First-principles data

ωB97M-V/C-PCM//B3LYP-D4 predicts that the aqueous cleavage of the Si-O bond of Si(OH)3-OH by water (no further explicit waters, etchant at 1 mol/L, an alternative to the lowest path found, associative path) (remark: this method missed its lab check) has a Gibbs energy barrier at 25 °C (largest rise from the reactants or any minimum reached first) of 139.4 kJ/mol. ωB97M-V/C-PCM//B3LYP-D4 predicts that the aqueous cleavage of the Si-N bond of Si(NH2)2(OH)-N(SiH3)2 (a cluster model of silicon nitride) by F⁻ with NH4⁺ (3 further explicit waters, etchant at 1 mol/L, its parts already together, associative path) (remark: this method missed its lab check; probably overstates the barrier, as another protonated group would leave first; ωB97M-V's Si-N barriers are far below those from measured etch rates) has a Gibbs energy barrier at 25 °C (largest rise from the reactants or any minimum reached first) of 76.4 kJ/mol and a log10 of the Eyring rate per bond in s⁻¹ (25 °C, 1 mol/L of preassociated etchant) of -0.6. ωB97M-V/C-PCM//B3LYP-D4 gives the reaction of the OH⁻ anion with SiF3–OSiH3 (model compound for SiO2) that cleaves the Si–O linkage in water (extra explicit waters: 4, etchant: 1 M, mechanism: associative, path: alternative to the lowest found) (remark: this method missed its lab check; rough, as a constrained structure stands in for a saddle) a Gibbs energy barrier at 25 °C (largest rise from the reactants or any minimum reached first) of 66.4 kJ/mol. ωB97M-V/C-PCM//B3LYP-D4 predicts that the aqueous cleavage of the Si-H bond of SiH2(NH2)-H (a cluster model of hydrogen-rich nitride or polysilazane) by HF2⁻ (3 further explicit waters, etchant at 1 mol/L, an alternative to the lowest path found, associative path) (remark: this method missed its lab check) has a Gibbs energy barrier at 25 °C (largest rise from the reactants or any minimum reached first) of 68.3 kJ/mol. LC-ωPBE-D3(BJ)/SMD//B3LYP-D4 gives OH⁻ attack on Si(SiH3)3-H (a cluster representing silicon) with Si–H cleavage in water (6 additional explicit water molecules, 1 M etchant, associative mechanism) (remark: this method missed its lab check) a Gibbs energy barrier at 25 °C (largest rise from the reactants or any minimum reached first) of 86.1 kJ/mol and a log10 of the Eyring rate per bond in s⁻¹ (25 °C, 1 mol/L of etchant) of -2.3. PBE0-D3(BJ)/SMD//B3LYP-D4 predicts that SiGe oxide etching by OH⁻(aq) (cluster Ge(OH)F2-OSiH3, Ge-O bond broken) (3 additional explicit water molecules, 1 M etchant, associative mechanism) (remark: this method missed its lab check) has a Gibbs energy barrier at 25 °C (largest rise from the reactants or any minimum reached first) of 54.2 kJ/mol and a log10 of the Eyring rate per bond in s⁻¹ (25 °C, 1 mol/L of etchant) of 3.3. ωB97M-V/SMD//B3LYP-D4 predicts that the reaction of H3PO4 with Hf(OH)3–OHf(OH)3 (model compound for HfO2) that cleaves the Hf–O linkage in aqueous solution (2 additional explicit water molecules, 1 M etchant, alternative to the lowest pathway found, incoming group binds to the metal first) (remark: this method missed its lab check; the metal has fewer neighbors than in many solids, so may react far more easily than its film; the metal may hold too few waters; ωB97M-V's barriers on metals are below measured ones; forms with a further bridge, which can be much lower, were left out) has a Gibbs energy barrier at 25 °C (largest rise from the reactants or any minimum reached first) of 52.0 kJ/mol. ωB97M-V/C-PCM//B3LYP-D4 predicts that the aqueous cleavage of the Si-P bond of SiH2(OH)-PH2 (a cluster model of phosphorus-doped silicon) by HF2⁻ with NH4⁺ (3 further explicit waters, etchant at 1 mol/L, its parts already together, associative path) (remark: this method missed its lab check) has a Gibbs energy barrier at 25 °C (largest rise from the reactants or any minimum reached first) of 61.9 kJ/mol and a log10 of the Eyring rate per bond in s⁻¹ (25 °C, 1 mol/L of preassociated etchant) of 1.9. ωB97M-V/SMD//B3LYP-D4 gives the reaction of H3PO4 with ScF2(H2O)–OSc(OH)2(H2O) (model compound for Sc2O3) that cleaves the Sc–O linkage in aqueous solution (3 extra explicit H2O, [etchant] = 1 M, incoming ligand coordinates to the metal first) (remark: this method missed its lab check; the metal has fewer neighbors than in many solids, so may react far more easily than its film; the metal may hold too few waters; ωB97M-V's barriers on metals are below measured ones; forms with a further bridge, which can be much lower, were left out) a Gibbs energy barrier at 25 °C (largest rise from the reactants or any minimum reached first) of 46.3 kJ/mol and a log10 of the Eyring rate per bond in s⁻¹ (25 °C, 1 mol/L of etchant) of 4.7. PBE0-D3(BJ)/SMD//B3LYP-D4 gives the SiF3-N(SiH3)2 + H2O reaction in aqueous solution (H2PO4⁻-assisted Si–N cleavage, silicon nitride cluster model) (3 additional explicit water molecules, 1 M etchant, associative mechanism) (remark: this method missed its lab check; another of the molecules may react from a side branch more easily; another path, with a much lower barrier, may be taken instead; ωB97M-V's Si-N barriers are far below those from measured etch rates) a Gibbs energy barrier at 25 °C (largest rise from the reactants or any minimum reached first) of 46.5 kJ/mol. ωB97M-V/C-PCM//B3LYP-D4 gives the aqueous cleavage of the Si-As bond of SiH2(OH)-AsH2 (a cluster model of arsenic-doped silicon) by HF2⁻ with NH4⁺ (associative route in 1 M pre-associated etchant with 3 extra explicit solvent waters) (remark: this method missed its lab check) a Gibbs energy barrier at 25 °C (largest rise from the reactants or any minimum reached first) of 49.1 kJ/mol and a log10 of the Eyring rate per bond in s⁻¹ (25 °C, 1 mol/L of preassociated etchant) of 4.2. ωB97M-V/SMD//B3LYP-D4 gives HF-promoted Si–N hydrolysis of the silicon nitride model cluster Si(NHSiH3)3-NH2 in water (extra explicit waters: 3, etchant: 1 M, mechanism: associative, path: alternative to the lowest found) (remark: this method missed its lab check; ωB97M-V's Si-N barriers are far below those from measured etch rates) a Gibbs energy barrier at 25 °C (largest rise from the reactants or any minimum reached first) of 47.1 kJ/mol.